Computed values

Q: What does HSE06 with PBE spin-orbit shift and PBE potential alignment give for GaAs on Ga3InAs4 at +0% strain, cation first (remark: positive if it keeps its carrier in the second material)?
A: The conduction band edge offset is 0.189 eV.

Task: estimate the HSE06 with PBE spin-orbit shift and PBE potential alignment result for Ga3InPAs3 on +0%-strained GaAs (cation first) (remark: positive if it keeps its carrier in the second material).
Answer: conduction band edge offset -0.111 eV